Simulation summary

compound & symmetry & case & experiment & theory & remark & result \\
\hline
Sr4SiIBr3 & P-43m & neutral Br-on-Si antisite, 36-atom cell, from the pure elements & - & revPBE & doubtful: it includes the strain energy of another functional's geometry & ΔE$_f$ -2.3 eV \\
Nb$_2$WMo$_2$ (0001) & R$\bar{3}$m, No. 166 & 13.8 Å thick film & - & PBEsol & - & surface energy σ 3.5 J/m2 \\
TiO$_2$ (010) & Pnma, No. 62 & 9.4 Å thick film & TiO2 (rutile, P42/mnm): mean surface energy 2.2 J/m² (calorimetry) & MACE-MPA-0 (machine-learned potential) & doubtful & surface energy σ 0.5 J/m2 \\
Ga$_4$Sb$_3$Bi & P$\bar{4}$m2, No. 115 & substitutional P impurity at the Sb site (site 2 of 2), 1 out of 12 & - & PBE & - & unit-cell parameter a 4.411 Å; length of lattice vector c 12.41 Å; mean dopant-site bond length (CN = 4) 2.474 Å; lattice volume change on a per-atom basis -2.176 % \\
SrCaSi (010) & Pnma, No. 62 & 9.8 Å thick film & - & HSE06@PBE & - & calculated energy gap 0.7 eV \\
CoAg & P-6m2 & (11-20) surface, 9.3 Å film & - & PBE & - & electronic DOS in a window of about ±0.2 eV centered on the Fermi energy 1.149 states/eV per atom; largest local spin magnetic moment μ$_{spin}$ 1.862 Bohr magnetons \\
AgCuS (100) & Cmcm, No. 63 & 7.8 Å thick film & - & PBE & - & E$_{vac}$ − E$_{CBM}$ 4.0 eV \\
calcite-type CoCO$_3$ & - & substitutional B impurity at the C site, 25% B substitution & - & r2SCAN & not the ground state & unit-cell parameter a 4.640 Å; length of lattice vector c 14.69 Å; mean dopant-site bond length (CN = 3) 1.372 Å; lattice volume change on a per-atom basis -1.295 % \\
Ga$_2$AlP$_3$ (100) & I$\bar{4}$m2, No. 119 & 5.8 Å thick film & - & HSE06@PBE & - & E$_{vac}$ − E$_{VBM}$ 6.0 eV \\
Bi$_4$AsTe$_4$I & C2/m, No. 12 & - & - & PBE & - & minimum nearest-neighbour distance 3.032 Å \\
Li$_2$ClF (110) & P4/mmm, No. 123 & 7.2 Å thick film & - & HSE06@PBE & doubtful: the cells may differ in a second way, such as a distortion that only some of them made, so their differences needn't come from the stated change & E$_{vac}$ − E$_{VBM}$ 8.7 eV \\
tetragonal HfH$_2$ & - & substitutional Sn impurity at the Hf site, 1 out of 16 & - & r2SCAN & - & substitution energy E$_{sub}$ 4.5 eV \\
ordered Cd$_{0.8}$Hg$_{0.2}$Se & Imm2, No. 44 & - & - & PET-OMat-S+D3(BJ) (machine-learned potential) & - & enthalpy of formation -0.5 eV per atom \\
ScCd$_3$ (0001) & P6$_3$/mmc, No. 194 & 9.8 Å thick film & - & optB88-vdW & - & work function 3.6 eV \\
GaAl$_2$As$_2$P (11$\bar{2}$0) & P3m1, No. 156 & 7.9 Å thick film & - & HSE06@PBE & - & E$_{vac}$ − E$_{CBM}$ 3.9 eV \\
ordered Sc$_{0.25}$In$_{0.75}$N & Pm$\bar{3}$m, No. 221 & - & - & PET-OMAD-S (machine-learned potential) & - & bulk elastic modulus 183 GPa \\
CaBi$_2$ (001) & Cmcm, No. 63 & 11.3 Å thick film & - & PBEsol+D3(BJ) & - & work function 3.9 eV \\
lautite (CuAsS) & - & (010) slab, 3.8 Å thick film & - & PBEsol & - & E$_{vac}$ − E$_{VBM}$ 5.0 eV \\
LiOH & P4/nmm, No. 129 & isolated sheet, number of layers: 1 & - & r²SCAN+D4 & - & E$_{vac}$ − E$_{VBM}$ 5.4 eV \\
MgCd$_2$ZnO$_4$ & R3m, No. 160 & - & - & PBEsol & - & unit-cell parameter a 3.371 Å; length of lattice vector c 34.01 Å \\
HfZrZn & I4mm & (110) surface, 11.4 Å film & - & PBEsol & - & electronic DOS in a window of about ±0.2 eV centered on the Fermi energy 0.986 states/eV per atom \\
Cr$_2$Mo$_2$FeCoB$_4$ & P2/m, No. 10 & - & - & PBE & - & magnetic moment 0.2 Bohr magnetons per atom \\
Pd2GeSi & P21 & (100) surface, 14.8 Å film & - & PBEsol & - & nearest-neighbor distance averaged over all atoms 2.468 Å; z$_{max}$ − z$_{min}$ of the slab's atomic positions 13.44 Å; minimum nearest-neighbour distance 2.392 Å \\
Sn$_3$CGe$_2$ (11$\bar{2}$0) & P3m1, No. 156 & 4.1 Å thick film & - & PBE & - & E$_{vac}$ − E$_{CBM}$ 4.0 eV \\